First-principles data

When LaZnGe (space group P-6m2, No. 187) is calculated with DFT-r2SCAN, the number of 4s electrons per germanium atom in filled states is 1.5, the occupied Ge 4s band center relative to the Fermi level is -8.65 eV, the number of 4p electrons per germanium atom in filled states is 3.5 and the occupied Ge 4p band center relative to the Fermi level is -2.32 eV.
We ran r2SCAN+U on BaVOF₄ (space group Fdd2, No. 43) and found that its number of 2p electrons per fluorine atom in filled states is 5.7 and its fluorine 2p band centre (filled states only, valence band top at zero) is -4.48 eV.